Simulation summary

r²SCAN+U shifted to the HSE06 gap predicts that tetragonal VMg₂O₄ in I4₁/amd, tetragonal has a n_∞ of 1.91, an ion-clamped dielectric constant of 3.66, a n(589 nm) of 1.97, a static electronic birefringence of 0.011, a Δn(589 nm) of 0.006 and a direct optical absorption onset E_onset at 1 μm⁻¹ of 2.57 eV.
DFT (r2SCAN) predicts that monoclinic Zn₂CoY₈ in C2/m, monoclinic has an Y 4d electron count per atom (filled states) of 2.2, a centroid of the occupied Y 4d PDOS (E_F = 0) of -1.27 eV, a Co 3d electron count per atom (filled states) of 7.8, a centroid of the occupied Co 3d PDOS (E_F = 0) of -1.96 eV, a Zn 3d electron count per atom (filled states) of 9.9 and a centroid of the occupied Zn 3d PDOS (E_F = 0) of -7.23 eV.
DFT (r2SCAN) predicts that tetragonal PdCa₂Si₂ in P4/mbm, tetragonal has a Ca 3d partial density of states at the Fermi level per eV per Ca atom of 0.22, a Pd 4d partial density of states at the Fermi level per eV per Pd atom of 0.17 and a Si 3p partial density of states at the Fermi level per eV per Si atom of 0.18.
DFT (r2SCAN) gives orthorhombic PtUGe in Imm2, orthorhombic an Im ε_inter at ħω = 0.5 eV of 62, an Im ε_inter at ħω = 0.75 eV of 37, an Im ε_inter at ħω = 1 eV of 29, an Im ε_inter at ħω = 1.25 eV of 24, an Im ε_inter at ħω = 1.5 eV of 24 and an Im ε_inter at ħω = 2 eV of 21.
r²SCAN+rVV10 predicts that monoclinic Y₃GeTe₂ in C2/m, monoclinic has a density of states at the Fermi level of 0.33 per eV per atom.
DFT (r2SCAN) predicts that tetragonal AlCaBa in I4mm, tetragonal has a plasma energy of 2.17 eV, a Fermi velocity v_F (rms) of 4.56 ×10⁵ m/s, a resistivity–mean free path product (ρλ) of 51.3 ×10⁻¹⁶ Ω m², a minimum plasma frequency of 1.76 eV, a maximum plasma energy ħω_p of 2.34 eV and a best-axis ρλ of 43.9 ×10⁻¹⁶ Ω m².
r²SCAN+rVV10 gives rhombohedral CePbBr₆ in R-3, rhombohedral an electric field gradient V_zz at Pb of 0.82 ×10²¹ V/m², a η_Q(Pb) of 0.00, an electric field gradient V_zz at Ce of -0.189 ×10²¹ V/m², a η_Q(Ce) of 0.00, an electric field gradient V_zz at Br of 14.3 ×10²¹ V/m² and a η_Q(Br) of 0.51.
DFT (r2SCAN) predicts that ω-Fe in P6/mmm, hexagonal has a magnetization of 2.67 T and a spin polarization at the Fermi level of -59 %. In the lab, Fe (bcc, Im-3m) shows a saturation magnetisation of 2.14 T (0 K).